First-principles data

## cubic GaP in F-43m, No. 216, tensile loading in the [100] direction, uniaxial stress state
RPBE results
remark: not checked against measurements
engineering strain corresponding to the ideal tensile strength: 32.5 %

## hexagonal Ru in P63/mmc, No. 194, tensile loading in the [2-1-10] direction, uniaxial stress state
PBEsol results
remark: not checked against measurements
engineering strain corresponding to the ideal tensile strength: 12.5 %

## monoclinic Ga2O3 in C2/m, No. 12, monoclinic β-gallia structure with a > c > b and β = 104°, tensile loading in the [101] direction, all other stresses zero
RPBE results
remark: not checked against measurements
engineering strain corresponding to the ideal tensile strength: 8.3 %

## RuAl in Pm-3m, in tension along [221], other stresses relaxed
r2SCAN results
remark: not checked against measurements; run without spin, though a magnetic state lies lower at the highest stress; in r2SCAN an instability sets in before the peak
engineering strain corresponding to the ideal tensile strength: 17.5 %